Computed values

1. orthorhombic ZnIn(AsO$_{4}$)F$_{2}$ (No. 33): r2SCAN meta-GGA V/N 12.3 Å^3/atom
2. hexagonal YNbN$_{2}$ (No. 194): r2SCAN meta-GGA shear elastic modulus 167 GPa, elastic modulus 409 GPa
3. Sr3PtAs2 (R-3c), temperature: 600, bands: hse06, carriers: electrons, doping: 19: AMSET without the carriers' screening of phonons (r2SCAN's bands fitted to HSE06's, with spin-orbit coupling) thermoelectric power from AMSET for 10¹⁹ electrons/cm³ at 600 K -480 μV/K, peak n-type thermoelectric power factor S²σ at 600 K from AMSET 5.3 μW/(cm K²), peak n-type thermoelectric power factor S²σ at 600 K along the most favorable axis, from AMSET 5.5 μW/(cm K²), thermoelectric power factor (PF) anisotropy ratio, best/worst axis, with electron doping optimised for the best axis (AMSET, T = 600 K) 1.1, peak dimensionless figure of merit for electron carriers at 600 K with an assumed phonon thermal conductivity κ$_{ph}$ 0.27
4. monoclinic SnMoO$_{4}$ (No. 15): r2SCAN+U V/N 15.2 Å^3/atom
5. wurtzite AlSb (No. 186): GLLB-SC theoretical ΔE$_{g}$ (smallest vertical gap minus band gap, GLLB-SC) 0.00 eV
6. monoclinic BeGeSe$_{3}$ (No. 9), bands: hse06, direction: fastest, kelvin: 300, field: 100, length: 50: ensemble Monte Carlo (on r2SCAN's valleys corrected by HSE06) (remark: with couplings borrowed from higher states) peak electron drift velocity 1.29 10⁷ cm/s, electric field to reach 90% of the maximum electron drift velocity 47 kV/cm, (v$_{peak}$ − v$_{d}$(2E_peak))/v$_{peak}$ for electrons 14 %, electron v$_{d}$ (100 kV/cm) 1.25 10⁷ cm/s, ensemble-averaged electron energy at a field strength of 100 kV/cm 0.262 eV, transient electron drift velocity averaged over the initial 50 nm at 100 kV/cm 1.63 10⁷ cm/s
7. rhombohedral Ta$_{5}$Nb$_{3}$O$_{12}$ (No. 148), (12$\bar{3}$8) face: r2SCAN meta-GGA surface energy 1.42 J m-2
8. rhombohedral Bi$_{12}$Ir$_{15}$Sb$_{5}$S$_{16}$ (No. 146): Meep, on r2SCAN+rVV10 with the gap of HSE06 extinction ratio of the wire-grid polariser at a wavelength of 248 nm 37.7 dB, wire-grid transmittance T at λ = 248 nm 44 %
9. tetragonal Sc$_{4}$ZrAu$_{5}$ (No. 83), (101) face: r2SCAN meta-GGA work function φ 3.42 eV
10. monoclinic InAsSe$_{3}$ (No. 8): r2SCAN+rVV10 V/N 25.0 Å^3/atom
11. monoclinic Na$_{3}$Li$_{3}$As$_{2}$ (No. 11): r2SCAN meta-GGA shear elastic modulus 22 GPa, elastic modulus 54 GPa
12. Hf6O (R-3): r2SCAN meta-GGA V/N 19.4 Å^3/atom
13. rhombohedral SrAg$_{4}$Bi$_{2}$ (No. 166): optB86b-vdW V/N 24.2 Å^3/atom
14. orthorhombic CuPd$_{3}$O$_{4}$ (No. 65), temperature: 300: HSE06 hybrid DFT 4-phonon scattering normalised by total scattering for heat-transporting modes at room temperature (phonon Boltzmann equation, HSE06 hybrid DFT) 7.0 %, MFP below which phonons contribute 50% of κ$_{lat}$ at room temperature (HSE06, BTE) 201.4 nm, HSE06 gain in phonon thermal conductivity at room temperature on removing isotope scattering 10.9 %
15. monoclinic CaV$_{2}$O$_{6}$ (No. 12): r2SCAN meta-GGA electronic contribution to the dielectric constant from r2SCAN 3.92
16. cubic Ti$_{3}$MoC$_{4}$ (No. 221): r2SCAN meta-GGA formation energy from the elements -0.76 eV per atom
17. rhombohedral ScInSe$_{2}$ (No. 166): r2SCAN+rVV10 D$_{calc}$ 5.27 g cm⁻³, decomposition energy (negative if stable) 36 meV/atom, E$_{coh}$ 4.43 eV per atom
18. orthorhombic Mn$_{2}$GeN$_{3}$ (No. 36), double counting: fixed, bands: r2scan, kelvin: 600: r2SCAN+DMFT at 600 K with a fixed double counting, paramagnetic, with an assumed rate for phonons DMFT-calculated specific electrical resistance at 600 K 406 uOhm cm, S (DMFT, 600 K) 18 μV/K
19. W2N3 (P63/mmc): r2SCAN, intrinsic part, bands filled at 300 K unconventional spin Hall conductivity (r²SCAN, spin polarisation along the spin flow) 97 ħ/e S/cm, spin Hall conductivity (r2SCAN) -19 ħ/e S/cm
20. monoclinic KBa$_{11}$Ru$_{3}$OsH$_{24}$O$_{3}$F (No. 6), gap: HSE06, wavelength: 193, period: 100, width: 30, height: 135: r2SCAN with the gap of HSE06, with independent particles Re(ñ) of the film at 193 nm 2.20, extinction coefficient k of the film at 193 nm 1.20
21. monoclinic Cu$_{2}$AgSnP$_{7}$ (No. 11), temperature: 300: derived from AMSET without the carriers' screening of phonons (r2SCAN's bands fitted to HSE06's, with spin-orbit coupling), and from the phonons' Boltzmann equation (r2SCAN) ZT_max (n-type, T = 600 K, κ$_{ph}$ scaled from 300 K) 1.70
22. cubic Mg$_{4}$Pt$_{4}$GeSb$_{3}$ (No. 215): r2SCAN+rVV10, from the optical spectrum free-carrier plasma frequency ω$_{p}$ 4.77 eV
23. Na4Zn3V3O12Cl (R3c): r2SCAN meta-GGA formation energy from the elements -2.16 eV per atom
24. BiScO4 (Cmmm): r2SCAN meta-GGA electronic contribution to the dielectric constant from r2SCAN 5.35
25. orthorhombic Ba$_{2}$ZnBi$_{2}$ (No. 72): HSE06 hybrid DFT theoretical direct gap E$_{g}$^dir 0.82 eV
26. LuMgCrO4 (Imma): r2SCAN meta-GGA formation energy from the elements -3.00 eV per atom
27. Be3TaBO7 (R3m): r2SCAN meta-GGA total magnetic moment per atom 0.00 μ_B/atom
28. HgTiO3 (R-3): G₀W₀@r2SCAN electron Fermi-surface complexity factor from one-shot GW 1.4, minimum eigenvalue of the G0W0 electron effective mass tensor 0.30 m_0, maximum eigenvalue of the G0W0 electron effective mass tensor 1.40 m_0, assured n-type complexity factor calculated with G0W0 1.4, assured conduction-band density of states effective mass in the G0W0 approximation 0.78 m_0
29. rhombohedral ScInO$_{3}$ (No. 148): G₀W₀@r2SCAN (with r2SCAN's spin-orbit coupling added) theoretical spin-orbit-corrected G0W0 minimum direct gap 5.52 eV, theoretical energy difference between the lowest direct and fundamental quasiparticle gaps (G₀W₀ including spin–orbit coupling) 0.20 eV
30. Cu2Be13Te14 (Pm), (010) surface: r2SCAN+rVV10 surface energy 0.63 J m-2
31. tetragonal Zr$_{3}$W$_{4}$N$_{12}$ (No. 125): HSE06 hybrid DFT theoretical band-gap energy 1.70 eV
32. RbInSn3Ge2 (Cmc21): r2SCAN meta-GGA total magnetic moment per atom 0.00 μ_B/atom